{"formula": "3C-SiC", "sg": "F-43m", "case": "Sc on Si's site, charge -1, no free-carrier scattering", "xc": "PBEsol (partly with r2SCAN force constants) + T-matrix and Boltzmann transport", "remark": "the same calculation in r2SCAN missed its lab check on dopants that give free carriers; the defect's scattering is probably a little low; may not be converged in the phonon mesh; from a small supercell, whose images affect the defect strongly", "κ_lat(300 K) at a defect concentration of 1×10¹⁷ cm⁻³ [W/mK]": 481, "κ_ph (T = 300 K, n_def = 1 × 10¹⁸ cm⁻³) [W/mK]": 468, "lattice thermal conductivity κ_l (300 K, 1e19 defects/cm³) [W/mK]": 394, "lattice thermal conductivity at room temperature for a defect concentration of 1 × 10²⁰ cm⁻³ [W/mK]": 236, "κ_ph (T = 300 K, n_def = 1 × 10²¹ cm⁻³) [W/mK]": 105}